Simulation summary

At the HSE06 level, Sc_Al in α-aluminum oxide (space group R-3c) (charge -1, spin 1/2, about C1 symmetry, nucleus: O with 4 Al at 1.85 to 1.97 Å, 3.32 Å from the atom with the most spin, mean of 2 alike) shows a smallest-magnitude principal value of the ¹⁷O hyperfine tensor of -15.8 MHz, a ¹⁷O A-tensor eigenvalue of intermediate magnitude of -15.9 MHz, a principal component of A(¹⁷O) with the largest absolute value of -19.3 MHz and a core contribution to the ¹⁷O Fermi contact term of 0.43 MHz.
At the HSE06 level, Mg_Ge in α-quartz germania (charge +2, spin 2, about C1 symmetry, nucleus: O with 1 Ge at 1.82 Å and 1 Mg at 2.13 Å, 3.07 Å from the atom with the most spin, mean of 3 alike) (remark: a lower, rearranged state exists; the ground state is unsure) shows a smallest-magnitude principal value of the ¹⁷O hyperfine tensor of 20.3 MHz, a ¹⁷O A-tensor eigenvalue of intermediate magnitude of 21.8 MHz, a principal component of A(¹⁷O) with the largest absolute value of -79.9 MHz and a core contribution to the ¹⁷O Fermi contact term of 28.8 MHz.
According to HSE06, the Mg_Hf-Cu_i complex in m-hafnia (charge +2, spin 1/2, about C1 symmetry, nucleus: O with 3 Hf at 2.03 to 2.19 Å, 2.72 Å from the atom with the most spin) has a smallest-magnitude principal value of the ¹⁷O hyperfine tensor of 0.04 MHz, a ¹⁷O A-tensor eigenvalue of intermediate magnitude of -0.35 MHz, a principal component of A(¹⁷O) with the largest absolute value of -26.6 MHz and a core contribution to the ¹⁷O Fermi contact term of 7.37 MHz.
According to HSE06, Cd_Si in alpha-quartz silicon dioxide (charge +2, spin 2, about C2 symmetry, nucleus: O with 2 Si at 1.59 to 1.63 Å, 2.49 Å from the atom with the most spin, mean of 2 alike) (remark: a lower, rearranged state exists; the ground state is unsure) has a smallest-magnitude principal value of the ¹⁷O hyperfine tensor of 0.98 MHz, a ¹⁷O A-tensor eigenvalue of intermediate magnitude of 1.02 MHz, a principal component of A(¹⁷O) with the largest absolute value of -8.31 MHz and a core contribution to the ¹⁷O Fermi contact term of 2.50 MHz.
At the HSE06 level, the Sr_Hf-Sr_Hf complex in ordered Hf0.5Zr0.5O2 (space group Pc) (polar orthorhombic phase, Hf and Zr in alternate (001) planes, charge -1, spin 1/2, about C1 symmetry, nucleus: O with 1 O at 2.06 Å, 2 Hf at 2.16 to 2.28 Å and 2 Zr at 2.16 to 2.38 Å, 2.06 Å from the atom with the most spin) (remark: this charge is never the stable one) shows a smallest-magnitude principal value of the ¹⁷O hyperfine tensor of -18.3 MHz, a ¹⁷O A-tensor eigenvalue of intermediate magnitude of -18.5 MHz, a principal component of A(¹⁷O) with the largest absolute value of -200 MHz and a core contribution to the ¹⁷O Fermi contact term of 51.8 MHz.